tetragonal PdAu2Cd [P4/mmm] | r2SCAN | electrical resistivity at 300 K 4.3 μΩ cm
NbCo2Si2 [I4/mmm] | PBEsol | electrical resistivity at 300 K 13.6 μΩ cm
cubic MgRh2In [Fm-3m] | r2SCAN | electrical resistivity at 300 K 3.8 μΩ cm
D022 ZrAl3 [I4/mmm] | PBEsol | electrical resistivity at 300 K 11.5 μΩ cm
Y3GaN [Pm-3m] | r2SCAN | electrical resistivity at 300 K 27.2 μΩ cm
tetragonal Ba2Cd [I4/mmm] | PBEsol | electrical resistivity at 300 K 41.0 μΩ cm
Pt2ZrAl [P63/mmc] | PBEsol | electrical resistivity at 300 K 25.0 μΩ cm
LaIr2Si2 [I4/mmm] | r2SCAN | electrical resistivity at 300 K 15.8 μΩ cm
orthorhombic YGaH [Cmcm] | PBEsol | electrical resistivity at 300 K 22.6 μΩ cm
LaCuAl3 [I4mm] | r2SCAN | electrical resistivity at 300 K 14.3 μΩ cm
tetragonal Sc2O [I41/amd] | r2SCAN | electrical resistivity at 300 K 53.2 μΩ cm
ThSbAs [I4/mmm] | PBEsol | electrical resistivity at 300 K 13.3 μΩ cm
LaThSi2 [Cmcm] | PBEsol | electrical resistivity at 300 K 36.7 μΩ cm
tetragonal hafnium silicon selenide [P4/nmm] | r2SCAN | electrical resistivity at 300 K 14.7 μΩ cm
cubic MgPdAs [F-43m] | PBEsol | electrical resistivity at 300 K 20.2 μΩ cm
MAX-phase V2GaC | PBEsol | electrical resistivity at 300 K 18.3 μΩ cm
tetragonal CaNi2B2N [I4/mmm] | PBEsol | electrical resistivity at 300 K 25.6 μΩ cm
MgCd [Pmma] | PBEsol | electrical resistivity at 300 K 6.4 μΩ cm
monoclinic CsPd2As2 [C2/m] | PBEsol | electrical resistivity at 300 K 45.7 μΩ cm
Ba2Cu2I [P-6m2] | PBEsol | electrical resistivity at 300 K 56.1 μΩ cm
trigonal TcRh2 [P-3m1] | PBEsol | electrical resistivity at 300 K 9.0 μΩ cm
tetragonal K2Au [I4/mmm] | r2SCAN | electrical resistivity at 300 K 44.9 μΩ cm
hexagonal BaPdSb [P-6m2] | r2SCAN | electrical resistivity at 300 K 29.5 μΩ cm
rhombohedral calcium subnitride [R-3m] | PBEsol | electrical resistivity at 300 K 11.1 μΩ cm